Simulation summary

Crystal	Space group	Method	Surface energy [J/m2]
(0001)-oriented Ba4Au2Br surface	R-3m	r2SCAN+rVV10	0.24